According to PBEsol, a sheet of Sn4S5Se3 (+4.8% biaxial strain in its plane) (remark: doubtful) has a valence band maximum below the vacuum level of 6.52 eV.
According to HSE06@PBE, a sheet of BiSb3Te6 (+3% biaxial strain in its plane) (remark: doubtful: the k-points may have missed a band edge, or a crossing of bands) has a valence band maximum below the vacuum level of 5.38 eV.
At the LDA level, a sheet of Bi3SbSe6 shows a valence band maximum below the vacuum level of 5.90 eV.
At the WC level, a sheet of HfSSe (remark: doubtful) shows a valence band maximum below the vacuum level of 5.63 eV.
At the PBE level, a sheet of HfPtSe4 shows a valence band maximum below the vacuum level of 5.52 eV.
At the HSE06@PBE level, a sheet of Sb2OTe2 shows a valence band maximum below the vacuum level of 5.02 eV.
At the HSE06 level, a sheet of MgPbO2 (remark: doubtful) shows a valence band maximum below the vacuum level of 5.47 eV.
According to rev-vdW-DF2, a sheet of ordered Hf0.75Ti0.25Se2 (-0.5% uniaxial strain in its plane, at right angles to a shortest lattice vector) has a valence band maximum below the vacuum level of 5.53 eV.
At the rSCAN level, a sheet of stannous iodide shows a valence band maximum below the vacuum level of 6.01 eV.
At the r2SCAN level, a sheet of ordered In0.5Ga0.5S (remark: doubtful) shows a valence band maximum below the vacuum level of 6.78 eV.
According to rSCAN, a sheet of platinum disulphide (+4.8% biaxial strain in its plane) has a valence band maximum below the vacuum level of 6.59 eV.
At the PBE level, a sheet of HfTiS2Se2 (+6% biaxial strain in its plane) (remark: doubtful) shows a valence band maximum below the vacuum level of 6.05 eV.
At the PBEsol level, a sheet of platinum ditelluride (+1.5% uniaxial strain along a shortest lattice vector) shows a valence band maximum below the vacuum level of 4.73 eV.
According to r2SCAN, a sheet of plumbous oxide has a valence band maximum below the vacuum level of 5.00 eV.
At the PBEsol level, a sheet of boron nitride (+0.75% biaxial strain in its plane) shows a valence band maximum below the vacuum level of 5.92 eV.
At the HSEsol level, a sheet of SnS2 shows a valence band maximum below the vacuum level of 6.83 eV.
According to PBE0@PBE, a sheet of SnPtSe4 has a valence band maximum below the vacuum level of 6.38 eV.
At the PBE level, a sheet of HgGeS2 (on the lattice of HgGeSe2) (remark: doubtful) shows a valence band maximum below the vacuum level of 5.87 eV.
According to PBEsol, a sheet of NbOBrI (-1.5% biaxial strain in its plane) has a valence band maximum below the vacuum level of 5.25 eV.
At the LDA level, a sheet of Sn3Ge5S4Se4 (+2% biaxial strain in its plane) (remark: doubtful) shows a valence band maximum below the vacuum level of 4.99 eV.
At the HSE06@PBE level, a sheet of BiSbSe3 (-2% uniaxial strain along a shortest lattice vector) (remark: doubtful) shows a valence band maximum below the vacuum level of 5.90 eV.
According to LDA, a sheet of molybdenum(VI) sulfide (+1% biaxial strain in its plane) has a valence band maximum below the vacuum level of 6.28 eV.
According to PBEsol, a sheet of Hf3SnSSe7 has a valence band maximum below the vacuum level of 5.72 eV.
At the PBEsol level, a sheet of germanium disulphide (+3% uniaxial strain in its plane, at right angles to a shortest lattice vector, other dimensions held) shows a valence band maximum below the vacuum level of 5.60 eV.
According to PW91, a sheet of PtZrTiS6 has a valence band maximum below the vacuum level of 6.20 eV.
According to HSE06, a sheet of arsenous chloride has a valence band maximum below the vacuum level of 7.85 eV.
At the TPSS level, a sheet of In5GaSe6 (+2.4% biaxial strain in its plane) shows a valence band maximum below the vacuum level of 5.90 eV.
According to PBE, a sheet of W2MoS6 (+4.8% uniaxial strain along a shortest lattice vector) has a valence band maximum below the vacuum level of 5.72 eV.
At the PBE level, a sheet of BiCl3 (+1.6% uniaxial strain in its plane, at right angles to a shortest lattice vector, other dimensions held) shows a valence band maximum below the vacuum level of 7.79 eV.
According to LDA, a sheet of H4MgCdO4 has a valence band maximum below the vacuum level of 4.36 eV.
At the PBE level, a sheet of Sb2SeTe2 shows a valence band maximum below the vacuum level of 4.89 eV.
According to LDA, a sheet of HfS2 has a valence band maximum below the vacuum level of 6.61 eV.